First-principles data

ordered MgNi$_2$As$_{0.5}$P$_{1.5}$ (Amm2, No. 38) / PET-OMat-S (machine-learned potential) (remark: doubtful: the cell and its end members may not have kept one structure) / energy of mixing from MgNi2P2 and MgNi2As2 in the I4/mmm structure 7.365 meV/atom